DFT results

Q: What does r²SCAN give for NNa3O4 (space group #61)?
A: The E_hull is 0.0 meV atom⁻¹, the cohesive energy (E_coh) is 3.57 eV/atom and the crystal density is 2.64 g/cm3.

Task: estimate the r2SCAN+U result for Ba3HfV2O9 (space group C2).
Answer: nearest-neighbour V–O distance 1.80 Å, nearest-neighbour Hf–O distance 2.08 Å and nearest-neighbour Ba–O distance 2.77 Å